Compound; Symmetry; System; Theory; Remark; Result
SnCdCu2Se3S; Cm, #8; antimony incorporated on the tin sublattice; r2SCAN with HSE06 band edges; -; "number of singly occupied orbitals in the +1 charge state 0.00; number of singly occupied orbitals in the 0 charge state 1"
NbBaSbO6; P-31c, #163; hydrogen interstitial defect; r2SCAN with HSE06 band edges; further charges may be stable; "number of singly occupied orbitals in the +1 charge state 0.00; number of singly occupied orbitals in the 0 charge state 1"
BaDy2PdO5; P4/mbm; K on Ba's site; r2SCAN with HSE06 band edges; further charges may be stable; "number of singly occupied orbitals in the 0 charge state 1; number of singly occupied orbitals in the -1 charge state 0.00"
SrZn2As2O8; P21/c, #14; strontium-on-zinc antisite, site 4e at 0.43 0.07 0.72; r2SCAN with HSE06 band edges; -; "number of singly occupied orbitals in the +1 charge state 1; number of singly occupied orbitals in the 0 charge state 0.00"
ordered W0.5Mo0.5S2; Cmm2, #35; sulfur-on-tungsten antisite; r2SCAN+rVV10 with HSE06 band edges; -; "number of singly occupied orbitals in the 0 charge state 0.00; number of singly occupied orbitals in the -1 charge state 1; number of singly occupied orbitals in the -2 charge state 0.00"
antiperovskite SnCa3O; Pm-3m, #221; nickel incorporated on the calcium sublattice; r2SCAN with HSE06 band edges; further charges may be stable; "number of singly occupied orbitals in the -1 charge state 1; number of singly occupied orbitals in the -2 charge state 0.00"
SnCdCu2Te3S; Cm, #8; antimony incorporated on the tin sublattice; r2SCAN+rVV10 with HSE06 band edges; -; "number of singly occupied orbitals in the +1 charge state 0.00; number of singly occupied orbitals in the 0 charge state 1"
La3CuSnSe7; P63; Cu on La's site; r2SCAN+rVV10 with HSE06 band edges; further charges may be stable; "number of singly occupied orbitals in the 0 charge state 0.00; number of singly occupied orbitals in the -1 charge state 1; number of singly occupied orbitals in the -2 charge state 0.00"
cesium nitrite (CsNO2); P3121, #152; lithium interstitial defect; r2SCAN with HSE06 band edges; -; "number of singly occupied orbitals in the +1 charge state 0.00; number of singly occupied orbitals in the 0 charge state 1"
titanium(IV) sulfide (TiS2); R-3m, #166; niobium incorporated on the titanium sublattice; r2SCAN+rVV10 with HSE06 band edges; -; "number of singly occupied orbitals in the +1 charge state 0.00; number of singly occupied orbitals in the 0 charge state 1"
K2TeO3; P-3; interstitial O; r2SCAN with HSE06 band edges; further charges may be stable; "number of singly occupied orbitals in the 0 charge state 0.00; number of singly occupied orbitals in the -1 charge state 1; number of singly occupied orbitals in the -2 charge state 0.00"
AlY3O6; Cmc21, #36; zirconium incorporated on the yttrium sublattice, site 4a at 0 0.1 0; r2SCAN with HSE06 band edges; further charges may be stable; "number of singly occupied orbitals in the +1 charge state 0.00; number of singly occupied orbitals in the 0 charge state 1"